1. single Cl atom on a freestanding 1H-WSe2 monolayer with one Se vacancy in the top surface, at the transition state for passing through: r²SCAN+rVV10 (remark: bonds of the sheet break open) height above the mid-plane of the sheet -1.62 Å, Bader charge q on the Cl atom -0.57 e, PAW-sphere magnetic moment of Cl 0.08 μB, minimum Cl(guest)–W(sheet) distance 2.32 Å, maximum displacement of the membrane atoms 1.59 Å, distortion energy of the sheet 6.11 eV
2. one S atom on free-standing monolayer h-BN with a Stone-Wales defect, the relaxed defect's two sides differ, and one is called the upper, at its deepest site: r²SCAN+rVV10 (remark: bonds of the sheet break open; new bonds form within the sheet; the atom heals the defect) height above the mid-plane of the sheet -1.98 Å, Bader charge q on the S atom -0.25 e, PAW-sphere magnetic moment of S 0.00 μB, minimum S(guest)–N(sheet) distance 1.88 Å, maximum displacement of the membrane atoms 1.06 Å, net spin magnetisation 0.00 μB
3. one V atom on free-standing monolayer 1H-MoTe2 with one Te vacancy in the upper face, where it lands from above: r²SCAN+rVV10 (remark: this method missed its lab check) height relative to the layer mid-plane (negative below) 1.80 Å